Computed values

We ran PET-OMat-S (machine-learned potential) on TaNbN2 in No. 25 and found that its bulk modulus B0 is 330 GPa.
We ran DFT (PBE) on a 2D form of Sn4Se3STe4 and found that its mean NN distance is 2.776 Å, its vertical distance between the top and bottom atoms is 3.621 Å, its length of lattice vector a is 7.900 Å, its b-axis length is 13.81 Å, its average nearest-neighbor distance around Se (CN = 3) is 2.752 Å and its average nearest-neighbor distance around S (CN = 3) is 2.642 Å.
We ran PBE+D3 on the (010) surface of GeSiN2O in No. 8 (film thickness 6.0 Å) (remark: doubtful: it includes the strain energy of another functional's geometry) and found that its surface energy σ is 1.91 J m⁻².
When a neutral V_As center (site 2 of 4) in Ga2Al3As4Sb in No. 8 (30 atoms per supercell) is calculated with DFT (PBE), the theoretical highest occupied to lowest unoccupied eigenvalue gap is 0.000 eV.
We ran optB88-vdW on a neutral V_Pb center in antiperovskite Sr3PbO in No. 221 (supercell size: 40 atoms, reference: pure elements) (remark: doubtful) and found that its defect formation enthalpy ΔHf is 4.55 eV.
We ran DFT (PBEsol) on the (100) surface of RuO2 in No. 136 (film thickness 8.9 Å) and found that its mean NN distance is 1.911 Å, its film thickness t from the outermost nuclear positions is 8.634 Å and its smallest interatomic separation is 1.890 Å.
We ran SCAN on the (001) surface of GeSiO4 in No. 5 (film thickness 19.0 Å) and found that its VBM depth below vacuum is 8.43 eV.
When the (010) surface of Fe2Co in No. 69 (film thickness 6.0 Å) is calculated with MEAM (force field), the surface energy σ is 2.28 J m⁻².
When the (010) surface of AlTaO4 in C2/c (15.0 Å film) is calculated with DFT (PBE), the theoretical bandgap energy is 3.10 eV.
We ran DFT (PBE) on TaNbC2 in No. 5 and found that its ρ_calc is 10.11 g/cc, its mean NN distance is 2.167 Å, its length of lattice vector a is 10.99 Å, its b-axis length is 5.304 Å, its unit-cell edge length c is 6.022 Å and its conventional unit cell angle β is 123.2 °.
When a 2D form of Hg6Si2O7 in No. 12 (layer count 1) is calculated with PBE+D3(BJ), the theoretical bandgap energy is 2.06 eV.
When the (100) surface of Ti2SeS in No. 44 (film thickness 6.6 Å) is calculated with DFT (PBEsol), the VBM depth below vacuum is 3.89 eV.
When BaSrTe2O6 in No. 6 is calculated with SevenNet-0+D3(BJ) (machine-learned potential) (remark: doubtful: the cell and its end members may not have kept one structure), the BaTeO3–SrTeO3 mixing energy (P21/m endmembers as reference) is 8.031 meV per atom.
When LaNiBN in No. 129 is calculated with r2SCAN meta-GGA (remark: doubtful: it includes the strain energy of another functional's geometry), the E_form is -1.07 eV/atom.
We ran DFT (PBEsol) on the (11-20) surface of NiAl6 in No. 166 (film thickness 7.0 Å) and found that its electron work function is 4.19 eV.
When the (001) surface of MnP-type NiSi in No. 62 (film thickness 11.0 Å) is calculated with DFT (PBE), the electron work function is 4.23 eV. Experimentally, NiSi (Pnma) has a work function of 4.84 eV (approximate value).